{"compound": "tetragonal AgGaSiO4", "space_group": "I-4", "method": "r²SCAN", "effective mass of holes in the a–b plane [m0]": 4.2, "hole mass parallel to the c-axis [m0]": 8.7}
{"compound": "monoclinic Ba2Cu2PuSe5", "space_group": "C2/m", "method": "r2SCAN+rVV10", "hole mass along the b-axis [m0]": 0.57, "hole effective mass along a [m0]": 1.5, "effective hole mass along the ab-plane normal [m0]": 4.9}
{"compound": "orthorhombic Fr2Ni3Se4", "space_group": "Fmmm", "method": "r2SCAN+rVV10", "hole mass along the b-axis [m0]": 1.2, "hole effective mass along a [m0]": 1.2}
{"compound": "BaFeCd2H8", "space_group": "P-3m1", "method": "r²SCAN", "effective mass of holes in the a–b plane [m0]": 6.9, "hole mass parallel to the c-axis [m0]": 6.5}
{"compound": "monoclinic Ra2AcTaO6", "space_group": "C2/m", "method": "r²SCAN", "mh* (2° from a*) [m0]": 1.1, "hole effective mass at 2 degrees from the crystallographic c direction [m0]": 2.2, "hole mass along the b-axis [m0]": 3.1}
{"compound": "Zn3B7O13Cl", "space_group": "R3c", "method": "r²SCAN", "effective mass of holes in the a–b plane [m0]": 9.0, "hole mass parallel to the c-axis [m0]": 3.5}
{"compound": "C4H8Br2CuN2O4", "space_group": "C2/c", "method": "r2SCAN+rVV10", "hole effective mass at 6 degrees from the crystallographic c direction [m0]": 7.3, "mh* (6° from a*) [m0]": 15, "hole mass along the b-axis [m0]": 15}
{"compound": "monoclinic K3Tm(PO4)2", "space_group": "P21/m", "method": "r²SCAN", "hole effective mass mh* at 3° from [100] [m0]": 7.9, "hole mass along the b-axis [m0]": 9.5, "hole effective mass at 3° from the c* axis [m0]": 14}
{"compound": "triclinic MgFe2NbO6", "space_group": "P1", "method": "r2SCAN+U", "effective mass of holes at an angle of 20° to [110] [m0]": 25}
{"compound": "monoclinic RbTlAgF3", "space_group": "P21/m", "method": "r²SCAN", "hole mass along the b-axis [m0]": 0.79, "hole mass parallel to the c-axis [m0]": 1.5, "hole effective mass perpendicular to the bc plane [m0]": 47}
{"compound": "C14H13AgClN5O4", "space_group": "P21/m", "method": "r2SCAN+rVV10", "hole mass along the b-axis [m0]": 1.1, "effective mass of holes at an angle of 7° to [101] [m0]": 28}
{"compound": "Ta2O5", "space_group": "Cmcm", "method": "r²SCAN", "hole mass parallel to the c-axis [m0]": 0.72, "hole mass along the b-axis [m0]": 5.9, "hole effective mass along a [m0]": 8.8}
{"compound": "rhombohedral AlTc3O12", "space_group": "R3c", "method": "r²SCAN", "effective mass of holes in the a–b plane [m0]": 8.0, "hole mass parallel to the c-axis [m0]": 12}
{"compound": "tetragonal Rb2SnTe5", "space_group": "I4/mcm", "method": "r2SCAN+rVV10", "effective mass of holes in the a–b plane [m0]": 1.8, "hole mass parallel to the c-axis [m0]": 0.42}
{"compound": "Cu2HfSeS2", "space_group": "C2/m", "method": "r²SCAN", "hole mass along the b-axis [m0]": 0.38, "effective mass of holes at an angle of 12° to [101] [m0]": 1.7, "hole effective mass at 27 degrees from the crystallographic c direction [m0]": 4.8}
{"compound": "monoclinic lithium manganese oxide", "space_group": "C2/m", "method": "r2SCAN+U", "hole effective mass at 24° from the c* axis [m0]": 1.1, "hole mass along the b-axis [m0]": 3.5, "effective mass of holes at an angle of 4° to [10−1] [m0]": 20}
{"compound": "triclinic C8H7N5O2", "space_group": "P-1", "method": "r2SCAN+rVV10", "hole effective mass mh* at 6° from [100] [m0]": 4.4, "hole effective mass at 11 degrees from the crystallographic c direction [m0]": 12}
{"compound": "monoclinic Sr2BiAuO6", "space_group": "C2/m", "method": "r²SCAN", "hole mass along the b-axis [m0]": 1.8, "hole mass parallel to the c-axis [m0]": 3.2}
{"compound": "monoclinic C7H7NO5", "space_group": "P21/c", "method": "r2SCAN+rVV10", "mh* (7° from a*) [m0]": 7.9, "hole mass along the b-axis [m0]": 22, "hole effective mass at 7 degrees from the crystallographic c direction [m0]": 50}
{"compound": "triclinic Li3FeIrO5", "space_group": "P-1", "method": "r2SCAN+U", "mh* (14° from b) [m0]": 2.9, "mh* (21° from a*) [m0]": 4.4, "hole effective mass at 3° from the c* axis [m0]": 24}
{"compound": "monoclinic BaCeTcN4", "space_group": "P21/m", "method": "r²SCAN", "hole mass along the b-axis [m0]": 7.2, "hole effective mass mh* at 13° from [100] [m0]": 18}
{"compound": "C15H17AgN2O2S", "space_group": "P-1", "method": "r2SCAN+rVV10", "hole effective mass mh* at 4° from [100] [m0]": 2.2, "hole effective mass at 9 degrees from the crystallographic c direction [m0]": 13, "hole effective mass at 2° from the normal to the ac plane [m0]": 31}
{"compound": "monoclinic SbP5O15", "space_group": "P21/m", "method": "r2SCAN+rVV10", "hole effective mass along a [m0]": 29}
{"compound": "Cs3BO3", "space_group": "Pbam", "method": "r²SCAN", "hole mass parallel to the c-axis [m0]": 8.0, "hole mass along the b-axis [m0]": 21}
{"compound": "triclinic C6H5N2Cl", "space_group": "P-1", "method": "r2SCAN+rVV10", "effective mass of holes at an angle of 14° to [1−1−1] [m0]": 4.5, "effective mass of holes at an angle of 20° to [11−1] [m0]": 20, "effective mass of holes at an angle of 12° to [1−11] [m0]": 25}
{"compound": "CaZnGe2O6", "space_group": "C2/c", "method": "r²SCAN", "effective hole mass mh parallel to [10−1] [m0]": 2.2, "hole mass along the b-axis [m0]": 15, "hole effective mass at 23° from the c* axis [m0]": 21}
{"compound": "orthorhombic ZrNbO4", "space_group": "Cmmm", "method": "r²SCAN", "hole mass parallel to the c-axis [m0]": 0.62, "hole mass along the b-axis [m0]": 4.0, "hole effective mass along a [m0]": 7.2}
{"compound": "trigonal NaZnScCl6", "space_group": "P-31c", "method": "r2SCAN+rVV10", "effective mass of holes in the a–b plane [m0]": 5.5, "hole mass parallel to the c-axis [m0]": 7.1}
{"compound": "orthorhombic CsNaPtAs2", "space_group": "Cmcm", "method": "r2SCAN+rVV10", "hole mass parallel to the c-axis [m0]": 0.14, "hole mass along the b-axis [m0]": 2.7, "hole effective mass along a [m0]": 5.5}
{"compound": "orthorhombic Ra2PdH6", "space_group": "Cmce", "method": "r²SCAN", "hole mass parallel to the c-axis [m0]": 0.63, "hole mass along the b-axis [m0]": 0.64}
{"compound": "monoclinic Ag2Al2Se3S", "space_group": "C2", "method": "r²SCAN", "hole effective mass at 20° from the c* axis [m0]": 1.0, "hole mass along the b-axis [m0]": 1.4, "hole effective mass mh* at 20° from [100] [m0]": 2.2}
{"compound": "rhombohedral Ba3Mn2RuO9", "space_group": "R3m", "method": "r2SCAN+U", "effective mass of holes in the a–b plane [m0]": 8.0, "hole mass parallel to the c-axis [m0]": 8.4}